DFT results

According to PET-MAD-S 1.6+D3(BJ) (machine-learned potential), Cd7 S5 Se2 [R3m] has a bulk modulus B of 59 GPa.
At the HSE06@PBE level, wurtzite AlSb [P63mc] (-2.25% biaxial strain in the (10-10) plane) shows a computed VBM–CBM gap of 1.33 eV. Experimentally, unstrained AlSb (zincblende, F-43m) has a band gap of 1.63 eV.
According to PBEsol, ZnSiO3 (zinc metasilicate) [Imm2] (biaxially strained by +2% in the (010) plane) has a distance from O to its farthest first-shell neighbor of 2.033 Å and a relative change in the (010) interplanar spacing of -1.289 %.
According to LDA, Br1 Mn2 P1 [P3m1] (remark: doubtful) has a density of electronic states g(E) within roughly 0.2 eV on either side of the Fermi level of 0.582 states/eV per atom and a spin polarization around the Fermi energy of -41.02 %.
At the CHGNet 0.3.0 (machine-learned potential) level, N2 Ru1 W1 [R-3m] shows a volume per atom of 10.6 Å^3/atom.
According to r²SCAN, hexagonal close-packed aluminium (biaxially strained by -1% in the (0001) plane) (remark: without LO-TO splitting) has a highest Γ-point phonon frequency of 333 1/cm.
At the PBE level, HfGe3O8 [I4/mmm] shows a formation energy of -1.47 eV/atom.
According to PBEsol, Al1 In1 Sb2 [P3m1] (biaxially strained by +1% in the (0001) plane) has a unit-cell edge length a of 4.514 Å, a c lattice constant of 7.326 Å, a density ρ of 4.948 g/cc, a mean nearest-neighbour (NN) spacing of 2.720 Å, a smallest first-neighbour distance of antimony of 2.678 Å and a distance from Sb to its farthest first-shell neighbor of 2.827 Å.